Ga dangling bond with three N back-bonds plus an added F atom near the interface between Si3N4 and the polar faces of GaN, 0.6 Å inside GaN from interface 1, Si3N4/GaN on the (0001) Ga face by HSE06 (remark: one site in one model; the defect moves or rebonds away from this site; the site was built around H, so may be tight; a lower structure may be missing; the passivant also bonds to other atoms; not checked against measurements) -> binding energy (bound if positive) versus interstitial F at a depth of 4.9 Å in GaN, Fermi energy at the CBM of GaN 3.26 eV